First-principles data

| Crystal | Symmetry | Theory | Remark | Result |
|---|---|---|---|---|
| Mg$_{2}$Y$_{3}$Ag | P4/mmm | PET-OMat-S (machine-learned potential) | - | G$_{Hill}$ 23.49 GPa; VRH Young's modulus 60.17 GPa; single-crystal elastic constant C11 67.86 GPa; single-crystal elastic constant C12 38.42 GPa; single-crystal elastic constant C13 36.77 GPa; single-crystal elastic constant C33 55.21 GPa |
| B$_{5}$PAs$_{2}$Sb$_{2}$ | Imm2 | PET-OMat-S (machine-learned potential) | - | G$_{Hill}$ 101.3 GPa; VRH Young's modulus 235.4 GPa; isotropic Poisson ratio (VRH) 0.163; Vickers hardness (empirical model) 15.29 GPa; polycrystalline longitudinal elastic wave velocity v$_{l}$ 6.914 km/s; shear sound speed (polycrystalline) 4.389 km/s |
| NbV2C2 | R-3m | PET-OMAD-S (machine-learned potential) | - | G$_{Hill}$ 110.2 GPa; VRH Young's modulus 285.3 GPa; single-crystal elastic constant C11 420.8 GPa; single-crystal elastic constant C12 119.8 GPa; single-crystal elastic constant C13 147.9 GPa; single-crystal elastic constant C33 402.3 GPa |
| Li$_{6}$TePo$_{2}$ | Immm | PET-MAD-S 1.6 (machine-learned potential) | - | G$_{Hill}$ 16.71 GPa; VRH Young's modulus 41.07 GPa; Γ-point frequency of the computational cell's topmost phonon branch 351.8 cm-1; isotropic Poisson ratio (VRH) 0.229; polycrystalline longitudinal elastic wave velocity v$_{l}$ 3.271 km/s; shear sound speed (polycrystalline) 1.939 km/s |
| Ga4BAs3Sb2 | Cm | DFT (PBEsol) | - | G$_{Hill}$ 44.92 GPa; VRH Young's modulus 110.9 GPa; isotropic Poisson ratio (VRH) 0.234; Vickers hardness (empirical model) 6.783 GPa; polycrystalline longitudinal elastic wave velocity v$_{l}$ 4.829 km/s |
| Co2Al3RuCu2 | I4mm | PET-OMat-S (machine-learned potential) | doubtful: it relaxed to a cell whose proportions differ from the given one's by over 8% | G$_{Hill}$ 59.27 GPa; VRH Young's modulus 157.8 GPa; Γ-point frequency of the computational cell's topmost phonon branch 385.9 cm-1; formation energy referenced to the P4/mmm phases of CoRu$_{2}$Cu and CoAl$_{2}$Cu -8.625 meV per atom; isotropic Poisson ratio (VRH) 0.331; polycrystalline longitudinal elastic wave velocity v$_{l}$ 5.756 km/s |
| ScY$_{3}$Ag$_{2}$ | P4/mmm | MACE-MPA-0 (machine-learned potential) | - | G$_{Hill}$ 25.75 GPa; VRH Young's modulus 66.73 GPa; single-crystal elastic constant C11 85.84 GPa; single-crystal elastic constant C12 35.09 GPa; single-crystal elastic constant C13 44.89 GPa; single-crystal elastic constant C33 68.80 GPa |
| Zr6GaAl | P-6m2 | PET-OMat-S (machine-learned potential) | - | G$_{Hill}$ 46.25 GPa; VRH Young's modulus 119.7 GPa; single-crystal elastic constant C11 151.1 GPa; single-crystal elastic constant C12 75.64 GPa; single-crystal elastic constant C13 64.22 GPa; single-crystal elastic constant C33 162.8 GPa |
| Au$_{3}$Hg$_{2}$In$_{3}$Te$_{8}$ | P$\bar{4}$ | SevenNet-l3i5 (machine-learned potential) | - | G$_{Hill}$ 11.18 GPa; VRH Young's modulus 30.59 GPa; single-crystal elastic constant C11 47.01 GPa; single-crystal elastic constant C12 33.95 GPa; single-crystal elastic constant C13 34.64 GPa; single-crystal elastic constant C33 48.99 GPa |
| Ba2Ca2Au4AsP3 | Cm | DFT (PBEsol) | - | G$_{Hill}$ 37.90 GPa; VRH Young's modulus 96.31 GPa; Γ-point frequency of the computational cell's topmost phonon branch 296.0 cm-1; formation energy referenced to the P$\bar{3}$m1 phases of BaCaAu$_{2}$As$_{2}$ and BaCaAu$_{2}$P$_{2}$ 2.246 meV per atom; isotropic Poisson ratio (VRH) 0.271; polycrystalline longitudinal elastic wave velocity v$_{l}$ 3.891 km/s |
| CuSiPS | R3m | PET-OMAD-S (machine-learned potential) | - | G$_{Hill}$ 42.24 GPa; VRH Young's modulus 110.6 GPa; single-crystal elastic constant C11 153.9 GPa; single-crystal elastic constant C12 66.11 GPa; single-crystal elastic constant C13 61.46 GPa; single-crystal elastic constant C33 186.9 GPa |
| Cd$_{5}$S$_{2}$Te$_{3}$ | Imm2 | Stillinger-Weber (force field) | - | G$_{Hill}$ 25.63 GPa; VRH Young's modulus 65.41 GPa; isotropic Poisson ratio (VRH) 0.276; polycrystalline longitudinal elastic wave velocity v$_{l}$ 3.854 km/s; shear sound speed (polycrystalline) 2.144 km/s; Θ$_{D}$ (elastic) 228.7 K |